Q: What does PBEsol give for Cs2PbClI3Br2 in Fmm2 (remark: doubtful: the cell and its end members may not have kept one structure)?
A: The formation energy referenced to the I4mm phases of Cs$_{2}$PbClBr$_{5}$ and Cs$_{2}$PbClI$_{5}$ is 3.103 meV/atom.